Calculated properties

PBEsol run on In2NP [R3m] finished: DOS within ~0.2 eV of EF = 0.127 states/eV per atom, modulus of rigidity (Hill average) = 31.27 GPa, Young's modulus (Voigt–Reuss–Hill average) = 83.72 GPa, elastic stiffness constant C11 = 130.6 GPa, elastic stiffness constant C12 = 62.51 GPa, elastic stiffness constant C13 = 55.88 GPa
PBE run on Al2Au [Fm-3m], keeping the PtAl2 lattice finished: compression modulus = 137 GPa
HSE06@PBE run on Si5Sn3 [P-4m2] finished: calculated lowest direct band-gap energy E_dir = 0.702 eV
PBEsol run on BInN2 [P-4m2], biaxially strained by +0.5% in the (110) plane finished: strain perpendicular to the (110) plane = -0.521 %